Within HSE06 ΔSCF on r2SCAN geometries, an O atom (neighbours Ga at 1.86 Å (which has 4 O), Zn at 1.91 Å (4 O), Zn at 2.10 Å (5 O), Ga at 2.29 Å (5 O); 2.37 Å from the defect) at an O vacancy (charge +2; the missing O was bonded to 2 In, 1 Ga and 1 Zn; nearest metals Ga at 2.2 Å, Zn at 2.4 Å, In at 2.4 Å, In at 3.0 Å and Zn at 3.4 Å) in InGaZnO4 in the amorphous phase (remark: not checked against measurements; a learned potential made the glass; without the cell's charged background, about 0.2 eV higher per unit of positive charge) is found to have a ΔEB(O 1s) with respect to the pristine-film O average of 0.26 eV. Within r2SCAN ΔSCF on r2SCAN+rVV10 geometries, an O atom (in C6H14O3V; bonded to V; accepting an H bond from O) of the adsorbed product of the step O-H* + VO(OiPr)3 → O-VO(OiPr)2* + iPrOH on α-cristobalite SiO2(101) with 4.9 single silanols per nm² (coverage 0.61 per nm²) (remark: not checked against measurements; the product may have lower forms) is found to have a core-level O 1s binding-energy shift (relative to O bonded to V in gaseous VO(OiPr)3) of 0.46 eV, an initial-state part of the O 1s shift (relative to O bonded to V in gaseous VO(OiPr)3) of 1.06 eV and a final-state (screening) part of the O 1s shift (relative to O bonded to V in gaseous VO(OiPr)3) of -0.60 eV.